Simulation summary

## O interstitial near the interface of SiO₂ on the (0001) and (000-1) faces of 4H-SiC, model 3, 0.1 Å into the 4H-SiC from interface 1, the Si face, (0001), of 4H-SiC against SiO2, bonded to 1 C + 1 Si at charge 0
r²SCAN results
remark: one site in one model; shallow levels aren't counted
stable charge across the gap of 4H-SiC: 0.00 e